crystal, space group, system, theory, remark, result, measured
BaSr2Cd6N6, P-31m, -, HSE06 hybrid DFT, -, calculated band gap Eg 0.53 eV, -
TiAu2, I4/mmm, "As substituting for Ti, 1 in 9", r2SCAN meta-GGA, doubtful: it includes the strain energy of another functional's geometry, substitution energy 2.57 eV, -
CuZrBr6, C2, -, r2SCAN+D3(BJ)-ATM, -, largest local spin magnetic moment μ_spin 0.489 μ_B, -
Cd3HgS3Se, Cm, "mercury-site indium, 1 in every 4 substituted", HSE06 hybrid DFT, -, calculated widest DOS gap near the Fermi level EF 1.181 eV; calculated E_LUMO − E_HOMO 0.000 eV, -
arsenopyrite-type IrN2, -, -, DFT-LDA, -, calculated band gap Eg 0.32 eV, -
Nb6CuPb, Pm-3, -, optPBE-vdW, -, calculated band gap Eg 0.00 eV, -
La3Cu(100) surface, Pnma, 7.0 Å thick, r2SCAN meta-GGA, -, surface energy γ 0.86 J m⁻², -
Y6CuSe3S2(010) surface, C2/m, 5.9 Å thick, r2SCAN meta-GGA, -, average nearest-neighbour interatomic distance 2.737 Å; vertical distance between the film's topmost and bottommost nuclei 4.276 Å; shortest interatomic distance d_min 2.616 Å, -
Sc6InGa, P4/mmm, "Li substituting for Ga, 1 in 4", HSE06 hybrid DFT, doubtful: it includes the strain energy of another functional's geometry, substitution energy 2.15 eV, -
La2Ir4AsP3, P-4m2, "arsenic-site lead, 1 in every 4 substituted", MS0, -, D(E) averaged from about 0.4 eV below to about 0.4 eV above EF 0.493 states/eV per atom, -
chalcopyrite AgGaSe2, I-42d, -, r2SCAN meta-GGA, -, lattice constant a 6.016 Å; lattice constant c 11.00 Å, "a = 5.985, c = 10.9 Å (chalcopyrite, 298 K)"
Nb4Pt, Fmmm, -, mBEEF, doubtful: it includes the strain energy of another functional's geometry, ΔHf -0.26 eV/atom, -
ScZrIn(10-10) surface, P63/mmc, 4.3 Å thick, rev-vdW-DF2, -, E_vac − EF 3.60 eV, -
AuCu5(100) surface, Cmmm, 9.2 Å thick, DFT (PBEsol), -, calculated band gap Eg 0.00 eV, -
YInGaN3, -, "(100) slab, thickness: approx. 11 Å, indexing: ordered cell", DFT-LDA, -, calculated band gap Eg 1.23 eV, -
Sn3Ge2Si2, P1, "neutral Ge-on-Sn antisite (next to 3 Ge and 1 Sn), 28-atom cell, from the pure elements", r2SCAN meta-GGA, -, formation enthalpy 0.01 eV, -
Co2Pt2NiAl, C2/m, -, r2SCAN+rVV10, doubtful: it includes the strain energy of another functional's geometry, ΔHf -0.31 eV/atom, -
W3Se2Te4, P-6m2, "tellurium-site phosphorus (site 1 of 2), 1 in every 16 substituted", HSE06 hybrid DFT, doubtful, net spin magnetisation per cell 0.500 μ_B; largest local spin magnetic moment μ_spin 0.098 μ_B, -
CuGaBr4, I-4, "neutral Ga-on-Cu antisite, 30-atom cell, from the pure elements", PET-OMat-S (machine-learned potential), -, formation enthalpy -0.19 eV, -
NaMg2AlSe4(100) surface, I-42m, 6.3 Å thick, HSE06 hybrid DFT, -, calculated minimum vertical band gap 2.472 eV, -
γ′-TaCo3, -, "tantalum-site aluminum, 1 in every 8 substituted", r2SCAN meta-GGA, -, lattice constant a 3.589 Å; average of the 12 shortest interatomic distances from the doping site 2.515 Å; volume change per atom -0.934 %, -
Ba2Se3, Cmc21, "barium-site cesium, 1 in every 12 substituted", DFT (PBEsol), doubtful, net spin magnetisation per cell 0.325 μ_B; largest local spin magnetic moment μ_spin 0.041 μ_B, -
MgCd3ZnS3Se2, Cm, -, r2SCAN meta-GGA, -, ΔHf -0.96 eV/atom, -
Ga5Al3P8, Cm, "neutral gallium vacancy (site 1 of 5), 32 atoms per supercell, pure elements as reference", r2SCAN meta-GGA, -, formation enthalpy 4.69 eV, -